DFT results

orthorhombic Al9Ir3Y2 (Cmcm, #63) was studied in r2SCAN, where its mean linear thermal expansion coefficient at 300 K within the full quasi-harmonic approximation (r2SCAN) equals 8.7 10⁻⁶/K and its proportion of the positive part of the thermal expansion coefficient α at 300 K cancelled by phonons with Grüneisen parameter γ < 0, from the r2SCAN functional equals 0.0 %.
Within HSE06, TeSe2 (C2) is found to have a calculated minimum vertical gap between the valence and conduction bands of 1.63 eV.
Within r2SCAN, tetragonal GeHfTe (P4/nmm, #129) is found to have a formation enthalpy of -0.7 eV per atom.
cristobalite-like germanium(IV) selenide (I-42d, #122) was studied in HSE06, where its calculated minimum vertical gap between the valence and conduction bands equals 2.74 eV. In the lab, GeSe2 (P21/c) shows a band gap of 2.5 eV (crystalline).
Within PBEsol, quasi-harmonic to first order, orthorhombic Au3Ge5Ra2 (Ibam, #72) is found to have a mean linear thermal expansivity at 300 K calculated with the PBEsol functional of 17.9 10⁻⁶/K, a thermodynamic Gruneisen parameter γ_th from PBEsol at T = 300 K of 2.09 and a thermal pressure coefficient αK_T at 300 K (PBEsol) of 3.72 MPa/K.
Within r2SCAN, averaged at 300 K, trigonal STe3 (P3_121, #152) is found to have an average effective mass of holes of 0.41 m_0.
YSc2Se3Cl3 (P-1) was studied in r2SCAN+rVV10, where its magnetization M equals 0.0 Bohr magnetons per atom.
cubic AuLi6Zn (Pm-3, #200) was studied in r2SCAN, where its volumetric mass density equals 3.94 g cm⁻³, its energy above the convex hull of competing phases equals 47 meV atom⁻¹, its E_coh equals 2.00 eV per atom and its DOS at E_F equals 0.34 per eV per atom.
Within r2SCAN+rVV10, trigonal CaLi2S2 (P-3m1, #164) is found to have an effective mass of electrons of 0.71 m_0.
Within HSE06, tetragonal Li2SiTe4Zn (I-42m, #121) is found to have a calculated minimum vertical gap between the valence and conduction bands of 1.83 eV and a volumetric mass density of 4.43 g cm⁻³.
Within r2SCAN+rVV10, tetragonal As2LiMg2Na (P4/nmm, #129) is found to have an average volume per atom of 21 Å^3/atom.
Within HSE06, Pt2Ge6Ir2S7 (Cmc21) is found to have a calculated minimum vertical gap between the valence and conduction bands of 1.94 eV.
Within r2SCAN, cubic Pd2SnYb (Fm-3m, #225) is found to have a formation enthalpy of -0.8 eV per atom.
MnP-type ruthenium monophosphide was studied in r2SCAN, where its maximum magnetic moment on an individual atom equals 0.26 μB, its saturation magnetisation μ_0M_s equals 0.00 T, its absolute DOS spin polarization at E_F equals 0.0 % and its ferromagnetic stabilization energy relative to the lowest competing magnetic order equals -8 meV per magnetic atom.
Within HSE06, hexagonal yttrium(III) fluoride (P6_3/m, #176) is found to have a calculated minimum vertical gap between the valence and conduction bands of 10.61 eV.
Within r2SCAN, tetragonal CsInSnTe4 (I-4, #82) is found to have a formation enthalpy of -0.6 eV per atom.
cubic Al2CoRu (Fm-3m, #225) was studied in r2SCAN, where its formation enthalpy equals -0.6 eV per atom.
K3InBr2Cl2 (Cmmm) was studied in HSE06, where its calculated energy band gap equals 4.0 eV.
orthorhombic AlBiS3 (Ama2, #40) was studied in r2SCAN+rVV10, where its formation enthalpy equals -0.8 eV per atom.
Within r2SCAN+D4, trigonal gallium monoselenide (P-3m1, #164) is found to have an exfoliation energy of 14.1 meV/Å^2.
Within r2SCAN, KB6 (Pm-3m) is found to have a maximum zone-center phonon frequency without the nonanalytic correction of 1224 cm⁻¹, a wavenumber of the softest optical phonon of 219 cm⁻¹ and an rms vibrational wavenumber of 641 cm⁻¹.
Within PBE, trigonal F2Li3 (P-3m1, #164) is found to have a calculated energy band gap of 0.0 eV.
Within r2SCAN+rVV10, rhombohedral GaO6Sn2Ta (R3, #146) is found to have an average volume per atom of 16 Å^3/atom.
tetragonal Al2Au2Sr (P4/nmm, #129) was studied in r2SCAN, for the best-conducting or the mean polarisation, where its lowest plasmon energy for the most conductive or the average polarisation equals 8.48 eV.
tetragonal F4Hg2Sn (I4/m, #87) was studied in r2SCAN+rVV10, where its formation enthalpy equals -1.8 eV per atom.
SnSbTe (P3m1) was studied in r2SCAN, where its average volume per atom equals 30 Å^3/atom.
RbTa(PO4)2 (R-3) was studied in r2SCAN, where its average volume per atom equals 16 Å^3/atom.
tetragonal Lu2NiPd (P4/mmm, #123) was studied in PBEsol, where its ω_log equals 10.4 meV and its λ⟨ω²⟩ equals 41 meV².
Within r2SCAN, orthorhombic NiSSi (Pca2_1, #29) is found to have a volumetric mass density of 4.71 g cm⁻³, an energy above the convex hull of competing phases of 176 meV atom⁻¹ and an E_coh of 4.56 eV per atom.
trigonal Bi2Na3Y (P-3m1, #164) was studied in r2SCAN+rVV10, where its calculated energy band gap equals 0.5 eV.
orthorhombic AgSTe (Pmn2_1, #31) was studied in r2SCAN, where its formation enthalpy equals 0.0 eV per atom.
Within phonons alone in r2SCAN, at 300 K, tetragonal CaPd2Si2 (I4/mmm, #139) is found to have a r2SCAN electron mean free path at 300 K of 6.8 nm.